compound & space group & method & calculated E_gap [eV] \\
\hline
cubic TiMnFeSi & F4̄3m & r²SCAN & 0.00 \\